DFT results

Formula	System	Method	Remark	Result
aqueous cleavage of the Si-N bond of Si(OH)3-NH2 (a cluster model of silicon nitride) by NH2OH (by its O)	associative alternative to the lowest reaction path identified, at 1 M etchant with 3 more explicit waters	LC-ωPBE-D3(BJ)/SMD//B3LYP-D4	this method missed its lab check; ωB97M-V's Si-N barriers are far below those from measured etch rates	activation free energy at 25 °C (largest rise from the reactants or any earlier minimum) 57.9 kJ mol⁻¹
the aqueous cleavage of the Si-C bond of Si(OH)F2-CH2SiH3 (a cluster model of SiC or SiCO) by HF	3 further explicit waters, etchant at 1 mol/L, an alternative to the lowest path found, associative path	LC-ωPBE-D3(BJ)/SMD//B3LYP-D4	this method missed its lab check	activation free energy at 25 °C (largest rise from the reactants or any earlier minimum) 148.5 kJ mol⁻¹
aqueous cleavage of the Sn-O bond of Sn(OH)3-OZn(OH)(H2O)2 (a cluster model of an oxide of In, Ga, Zn or Sn, such as IGZO or ITO) by H2O2 (keeping its O-O bond)	3 additional explicit water molecules, 1 M etchant, pathway in which the metal first binds the incoming group	ωB97M-V/SMD//B3LYP-D4	this method missed its lab check; another path, with a much lower barrier, may be taken instead; the metal has fewer neighbors than in many solids, so may react far more easily than its film; the metal may hold too few waters; ωB97M-V's barriers on metals are below measured ones; forms with a further bridge, which can be much lower, were left out	activation free energy at 25 °C (largest rise from the reactants or any earlier minimum) 61.7 kJ mol⁻¹; log₁₀(k_TST/s⁻¹) per bond (25 °C, [etchant] = 1 M) 2.0
the aqueous oxidation of the Si-H bond of Si(GeH3)(SiH3)2-H (a cluster model of SiGe) by peracetic acid	3 further explicit waters, etchant at 1 mol/L, one-step oxidation	ωB97M-V/C-PCM//B3LYP-D4	this method missed its lab check; B3LYP-D4 and ωB97M-V disagree, so the saddle may be misplaced; probably too high, as this functional overestimates saddles with a long O-O bond	activation free energy at 25 °C (largest rise from the reactants or any earlier minimum) 157.0 kJ mol⁻¹; log₁₀(k_TST/s⁻¹) per bond (25 °C, [etchant] = 1 M) -14.7
splitting of the Si–N linkage of Si(OSiH3)(NH2)2-NHSiH3 (a molecular model of silicon oxynitride) by a molecule of H3PO4 in aqueous media	associative alternative to the lowest reaction path identified, at 1 M etchant with 3 more explicit waters	LC-ωPBE-D3(BJ)/SMD//B3LYP-D4	this method missed its lab check; rough, as a constrained structure stands in for a saddle; ωB97M-V's Si-N barriers are far below those from measured etch rates	activation free energy at 25 °C (largest rise from the reactants or any earlier minimum) 62.8 kJ mol⁻¹
aqueous cleavage of the Zn-O bond of Zn(OH)(H2O)2-OGa(OH)2(H2O) (a cluster model of an oxide of In, Ga, Zn or Sn, such as IGZO or ITO) by HF with H3O⁺	1 M pre-complexed etchant, +3 explicit H2O, new metal-ligand bond forms first	LC-ωPBE-D3(BJ)/SMD//B3LYP-D4	this method missed its lab check; the metal has fewer neighbors than in many solids, so may react far more easily than its film; the metal may hold too few waters; ωB97M-V's barriers on metals are below measured ones; forms with a further bridge, which can be much lower, were left out	activation free energy at 25 °C (largest rise from the reactants or any earlier minimum) 26.0 kJ mol⁻¹; common logarithm of the transition-state theory (TST) rate per bond per second with 1 molar pre-associated etchant at 25 °C 8.2
aqueous wet-etch step in which NH3 breaks the Si-Cl bond of Si(SiH3)3-Cl (a cluster model for silicon previously etched with a halogen)	explicit solvation by 3 further H2O, 1 mol dm⁻³ etchant, by an associative mechanism	PBE0-D3(BJ)/SMD//B3LYP-D4	this method missed its lab check; rough, as its top isn't a saddle	activation free energy at 25 °C (largest rise from the reactants or any earlier minimum) 49.0 kJ mol⁻¹; log₁₀(k_TST/s⁻¹) per bond (25 °C, [etchant] = 1 M) 4.2
attack by H2O2, with retention of its O–O bond, that ruptures the Si–O bond of a Si(OH)3-OSiH3 cluster representing SiO2 in aqueous medium	associative alternative to the lowest reaction path identified, at 1 M etchant with 3 more explicit waters	LC-ωPBE-D3(BJ)/SMD//B3LYP-D4	this method missed its lab check	activation free energy at 25 °C (largest rise from the reactants or any earlier minimum) 95.9 kJ mol⁻¹
the aqueous cleavage of the Si-Si bond of SiH(OSiH3)2-SiH3 (a cluster model of silicon's native oxide) by F⁻	3 further explicit waters, etchant at 1 mol/L, an alternative to the lowest path found, associative path	PBE0-D3(BJ)/SMD//B3LYP-D4	this method missed its lab check; rough, as a constrained structure stands in for a saddle	activation free energy at 25 °C (largest rise from the reactants or any earlier minimum) 62.3 kJ mol⁻¹
the aqueous cleavage of the Si-Ge bond of Si(SiH3)2(OH)-GeH3 (a cluster model of SiGe) by HF2⁻	3 further explicit waters, etchant at 1 mol/L, associative path	ωB97M-V/SMD//B3LYP-D4	this method missed its lab check; rough, as its top isn't a saddle; ωB97M-V's barriers for Ge and SiGe are far above those from measured etch rates	activation free energy at 25 °C (largest rise from the reactants or any earlier minimum) 57.3 kJ mol⁻¹; log₁₀(k_TST/s⁻¹) per bond (25 °C, [etchant] = 1 M) 2.7; base-10 logarithm of the second-order rate constant per bond in L/(mol·s) from the Eyring equation at 25 °C and infinite dilution 2.7
aqueous cleavage of the Si-Si bond of Si(SiH3)(NH2)(OH)-SiH3 (a cluster model of silicon with nitrogen) by water	associative pathway in pure water, 3 extra explicit H2O	PBE0-D3(BJ)/SMD//B3LYP-D4	this method missed its lab check	activation free energy at 25 °C (largest rise from the reactants or any earlier minimum) 63.8 kJ mol⁻¹; common logarithm of the transition-state theory (TST) rate per bond per second in pure water at 25 °C 1.6
HF-mediated Ga–As bond scission in the GaAs model cluster GaCl2(H2O)-AsH2 in water	3 additional explicit water molecules, 1 M etchant, pathway in which the metal first binds the incoming group	ωB97M-V/C-PCM//B3LYP-D4	this method missed its lab check; the metal has fewer neighbors than in many solids, so may react far more easily than its film; the metal may hold too few waters; ωB97M-V's barriers on metals are below measured ones	activation free energy at 25 °C (largest rise from the reactants or any earlier minimum) 59.3 kJ mol⁻¹; log₁₀(k_TST/s⁻¹) per bond (25 °C, [etchant] = 1 M) 2.4
the aqueous cleavage of the Si-O bond of Si(OSiH3)2F-OSiH3 (a cluster model of SiO2) by HF2⁻	3 further explicit waters, etchant at 1 mol/L, a second alternative to the lowest path found, associative path	PBE0-D3(BJ)/SMD//B3LYP-D4	this method missed its lab check	activation free energy at 25 °C (largest rise from the reactants or any earlier minimum) 58.7 kJ mol⁻¹
GeF3-GeH3 + F⁻ reaction in water (Ge-Ge cleavage, Ge cluster model)	associative alternative to the lowest reaction path identified, at 1 M etchant with 3 more explicit waters	ωB97M-V/C-PCM//B3LYP-D4	this method missed its lab check; rough, as a constrained structure stands in for a saddle; ωB97M-V's barriers for Ge and SiGe are far above those from measured etch rates	activation free energy at 25 °C (largest rise from the reactants or any earlier minimum) 141.3 kJ mol⁻¹
Al–O bond cleavage in Al(OH)2(H2O)-OAl(OH)2(H2O) (Al2O3 cluster model) by HO2⁻ in aqueous solution with the anion's O–O bond left intact	3 additional explicit water molecules, 1 M etchant, pathway in which the metal first binds the incoming group	ωB97M-V/SMD//B3LYP-D4	this method missed its lab check; the metal has fewer neighbors than in many solids, so may react far more easily than its film; the metal may hold too few waters; ωB97M-V's barriers on metals are below measured ones; forms with a further bridge, which can be much lower, were left out	activation free energy at 25 °C (largest rise from the reactants or any earlier minimum) 49.1 kJ mol⁻¹; log₁₀(k_TST/s⁻¹) per bond (25 °C, [etchant] = 1 M) 4.2
aqueous reaction of water with the InAs model cluster In(OH)2(H2O)-AsH2 that breaks the In–As bond	pure-water hydrolysis, 3 explicit water molecules added	ωB97M-V/C-PCM//B3LYP-D4	this method missed its lab check; the metal has fewer neighbors than in many solids, so may react far more easily than its film; the metal may hold too few waters; ωB97M-V's barriers on metals are below measured ones	activation free energy at 25 °C (largest rise from the reactants or any earlier minimum) 114.0 kJ mol⁻¹; common logarithm of the transition-state theory (TST) rate per bond per second in pure water at 25 °C -7.2
HF-mediated Si–Sn bond scission in the SiGeSn model cluster SiH2(OH)-SnH3 in water	plus 3 explicit H2O, etchant conc. 1 M, proceeding directly with no adduct on a path other than the lowest found	r2SCAN-D4/SMD//B3LYP-D4	this method missed its lab check	activation free energy at 25 °C (largest rise from the reactants or any earlier minimum) 51.9 kJ mol⁻¹
the aqueous oxidation of the Ge-Si bond of GeH(GeH3)2-SiH3 (a cluster model of SiGe) by peracetic acid	3 further explicit waters, etchant at 1 mol/L, one-step oxidation	r2SCAN-D4/SMD//B3LYP-D4	this method missed its lab check; ωB97M-V's barriers for Ge and SiGe are far above those from measured etch rates	activation free energy at 25 °C (largest rise from the reactants or any earlier minimum) 69.8 kJ mol⁻¹; log₁₀(k_TST/s⁻¹) per bond (25 °C, [etchant] = 1 M) 0.6
silicon nitride wet-etch step in which water, aided by H2SO4, cleaves the Si-N bond of the model cluster Si(NH2)3-NHSiH3 in aqueous solution	3 extra explicit H2O, [preassociated etchant] = 1 M, associative mechanism	ωB97M-V/SMD//B3LYP-D4	this method missed its lab check; probably overstates the barrier, as another protonated group would leave first; another path, with a much lower barrier, may be taken instead; ωB97M-V's Si-N barriers are far below those from measured etch rates	activation free energy at 25 °C (largest rise from the reactants or any earlier minimum) 36.2 kJ mol⁻¹; common logarithm of the transition-state theory (TST) rate per bond per second with 1 molar pre-associated etchant at 25 °C 6.4
the aqueous cleavage of the Si-O bond of SiF-O at a corner of the cage Si4O6, whose other corners bear H (a cluster model of SiO2) by HF	3 further explicit waters, etchant at 1 mol/L, associative path	PBE0-D3(BJ)/SMD//B3LYP-D4	this method missed its lab check	activation free energy at 25 °C (largest rise from the reactants or any earlier minimum) 39.6 kJ mol⁻¹; log₁₀(k_TST/s⁻¹) per bond (25 °C, [etchant] = 1 M) 5.8
Si–O bond cleavage in SiH(OSiH3)2–OSiH3 (HSQ cluster model) by HF in aqueous solution	explicit solvation by 3 further H2O, 1 mol dm⁻³ etchant, by an associative mechanism	r2SCAN-D4/SMD//B3LYP-D4	this method missed its lab check	activation free energy at 25 °C (largest rise from the reactants or any earlier minimum) 53.8 kJ mol⁻¹; log₁₀(k_TST/s⁻¹) per bond (25 °C, [etchant] = 1 M) 3.4
rupture of the Zr–N bond of Zr(OH)3-NHZr(OH)3 (a molecular model of the oxidised surface of zirconium nitride) by the OH⁻ anion in water	with 3 extra water molecules treated explicitly, 1 mol L⁻¹ etchant, via hydrolysis	ωB97M-V/SMD//B3LYP-D4	this method missed its lab check; rough, as its top isn't a saddle; the metal has fewer neighbors than in many solids, so may react far more easily than its film; the metal may hold too few waters; ωB97M-V's barriers on metals are below measured ones; forms with a further bridge, which can be much lower, were left out	activation free energy at 25 °C (largest rise from the reactants or any earlier minimum) 44.8 kJ mol⁻¹; log₁₀(k_TST/s⁻¹) per bond (25 °C, [etchant] = 1 M) 5.0
aqueous Ge-Si oxidation by CH3CO3H (SiGe cluster model: GeF3-SiH3)	stepwise oxidation mechanism, 3 additional explicit waters, etchant concentration 1 mol/L	ωB97M-V/SMD//B3LYP-D4	this method missed its lab check; ωB97M-V's barriers for Ge and SiGe are far above those from measured etch rates	activation free energy at 25 °C (largest rise from the reactants or any earlier minimum) 77.9 kJ mol⁻¹; log₁₀(k_TST/s⁻¹) per bond (25 °C, [etchant] = 1 M) -0.9
OH⁻-mediated Hf–O bond scission in the HfO2 model cluster Hf(OH)3-OHf(OH)3 in water	1 further explicit water, etchant at 1 mol/L, hydrolysis	LC-ωPBE-D3(BJ)/SMD//B3LYP-D4	this method missed its lab check; the metal has fewer neighbors than in many solids, so may react far more easily than its film; the metal may hold too few waters; with so few waters the separated reactants lie too high, so the etchant seems too reactive; ωB97M-V's barriers on metals are below measured ones; forms with a further bridge, which can be much lower, were left out	activation free energy at 25 °C (largest rise from the reactants or any earlier minimum) 58.0 kJ mol⁻¹; log₁₀(k_TST/s⁻¹) per bond (25 °C, [etchant] = 1 M) 2.6
aqueous cleavage of the Ge-O bond of Ge(GeH3)3-OH (a cluster model of germanium) by H2O2 (keeping its O-O bond)	explicit solvation by 3 further H2O, 1 mol dm⁻³ etchant, by an associative mechanism	r2SCAN-D4/SMD//B3LYP-D4	this method missed its lab check	activation free energy at 25 °C (largest rise from the reactants or any earlier minimum) 85.4 kJ mol⁻¹; log₁₀(k_TST/s⁻¹) per bond (25 °C, [etchant] = 1 M) -2.2
OH⁻ attack on Si(SiH3)(OH)2-H (a cluster representing silicon) with Si–H cleavage in water	explicit solvation by 3 further H2O, 1 mol dm⁻³ etchant, by an associative mechanism	PBE0-D3(BJ)/SMD//B3LYP-D4	this method missed its lab check	activation free energy at 25 °C (largest rise from the reactants or any earlier minimum) 49.1 kJ mol⁻¹; log₁₀(k_TST/s⁻¹) per bond (25 °C, [etchant] = 1 M) 4.2
aqueous reaction of water with the SiGe model cluster Ge(SiH3)2F-SiH3 that breaks the Ge–Si bond	associative pathway in pure water, 3 extra explicit H2O	PBE0-D3(BJ)/SMD//B3LYP-D4	this method missed its lab check; ωB97M-V's barriers for Ge and SiGe are far above those from measured etch rates	activation free energy at 25 °C (largest rise from the reactants or any earlier minimum) 160.3 kJ mol⁻¹; common logarithm of the transition-state theory (TST) rate per bond per second in pure water at 25 °C -15.3
Si–N scission of a water-solvated silicon nitride cluster (Si(NHSiH3)3-NH2) by H3PO4 in combination with the H3O⁺ cation	3 extra explicit H2O, [preassociated etchant] = 1 M, associative mechanism	PBE0-D3(BJ)/SMD//B3LYP-D4	this method missed its lab check; ωB97M-V's Si-N barriers are far below those from measured etch rates	activation free energy at 25 °C (largest rise from the reactants or any earlier minimum) 17.6 kJ mol⁻¹; common logarithm of the transition-state theory (TST) rate per bond per second with 1 molar pre-associated etchant at 25 °C 9.7
aqueous cleavage of the Si-Si bond of Si(OSiH3)2(SiH3)-SiH3 (a cluster model of silicon under its native oxide) by water	pure water, 3 explicit water molecules added, direct reaction, no adduct formed	ωB97M-V/SMD//B3LYP-D4	this method missed its lab check	activation free energy at 25 °C (largest rise from the reactants or any earlier minimum) 89.9 kJ mol⁻¹; common logarithm of the transition-state theory (TST) rate per bond per second in pure water at 25 °C -3.0
aqueous cleavage of the Si-Si bond of Si(OSiH3)(SiH3)2-SiH3 (a cluster model of silicon under its native oxide) by HF	explicit solvation by 3 further H2O, 1 mol dm⁻³ etchant, by an associative mechanism	ωB97M-V/SMD//B3LYP-D4	this method missed its lab check	activation free energy at 25 °C (largest rise from the reactants or any earlier minimum) 97.0 kJ mol⁻¹; log₁₀(k_TST/s⁻¹) per bond (25 °C, [etchant] = 1 M) -4.2; base-10 logarithm of the second-order rate constant per bond in L/(mol·s) from the Eyring equation at 25 °C and infinite dilution -4.2
Ge–Sn bond oxidation in Ge(OH)3-SnH3 (GeSn model cluster) by aqueous HO2⁻	stepwise oxidation mechanism, 3 additional explicit waters, etchant concentration 1 mol/L	ωB97M-V/C-PCM//B3LYP-D4	this method missed its lab check	activation free energy at 25 °C (largest rise from the reactants or any earlier minimum) 52.9 kJ mol⁻¹; log₁₀(k_TST/s⁻¹) per bond (25 °C, [etchant] = 1 M) 3.5
aqueous Ge-Si oxidation by CH3CO3H (SiGe cluster model: GeH2(SiH3)-SiH3)	oxidation in a single elementary step, 1 molar etchant, 3 more waters included explicitly	ωB97M-V/SMD//B3LYP-D4	this method missed its lab check; ωB97M-V's barriers for Ge and SiGe are far above those from measured etch rates	activation free energy at 25 °C (largest rise from the reactants or any earlier minimum) 112.9 kJ mol⁻¹; log₁₀(k_TST/s⁻¹) per bond (25 °C, [etchant] = 1 M) -7.0; base-10 logarithm of the second-order rate constant per bond in L/(mol·s) from the Eyring equation at 25 °C and infinite dilution -7.0